Simulation summary

When SrNi3 in R-3m is calculated with r²SCAN (remark: the magnetic order is undecided), the net magnetic moment is 0.22 μB/atom.